Calculated properties

When ZrIrZn (Pnma) is calculated with DFT-r2SCAN, the magnetic moment per atom is 0.00 μB/atom.
When corundum-type Mg₄Ta₂O₉ is calculated with HSE06 with spin-orbit coupling where it matters, over all directions, the me* is 1.39 m₀.
We ran DFT-r2SCAN on the (001) surface of Fe2Co3Ge (Immm) and found that its surface energy is 1.84 J m-2.
When the Cd₂Ge₂SbAs₃(100) surface (C2) is calculated with r2SCAN+rVV10, the surface energy is 0.72 J m-2.
We ran r2SCAN+rVV10 on AgBSe2 (I-42d) and found that its cell volume per atom is 18.8 Å3/atom.
We ran DFT-r2SCAN on the Hf₅IrSb₂(210) surface (I4/mcm) and found that its surface energy is 1.54 J m-2.
When the pentaniobium trisilicide(111) surface (I4/mcm) is calculated with DFT-r2SCAN, the work function is 4.10 eV.
When CuMnGaS₃ (C222₁) is calculated with r2SCAN+rVV10, the enthalpy of formation is -0.84 eV/atom.
We ran DFT-r2SCAN on the Cl interstitial in Sr₄Zr₄O₁₁ (Pm) and found that its relaxation volume of one Cl interstitial is 14.0 Å3 and its ΔM_tot of the cell on adding one Cl atom is 0.00 μB.
We ran DFT-r2SCAN on V2CP MAX phase (P63/mmc) and found that its G-modulus is 163 GPa and its Young's modulus E is 399 GPa.
We ran DFT-r2SCAN on ScTiSn (I4/mmm) and found that its cell volume per atom is 21.8 Å3/atom.
When LaZrSbO₆ (P312) is calculated with DFT-r2SCAN, the cell volume per atom is 14.5 Å3/atom.
We ran DFT-r2SCAN on interstitial H in InGaO2 (R-3m) (remark: may include the filling of a band) and found that its E_bind (single H interstitial) is -1.00 eV.
We ran DFT-r2SCAN on BiGaTeO₆ (P321) and found that its mass density is 7.37 g/cm3 and its E_coh per atom is 4.15 eV/atom.
When 1T-TiSeS is calculated with r2SCAN+rVV10, the enthalpy of formation is -1.41 eV/atom.
When the calcium indate(100) surface (Fd3̄m) is calculated with DFT-r2SCAN (remark: may be polar), the surface energy is 1.61 J m-2.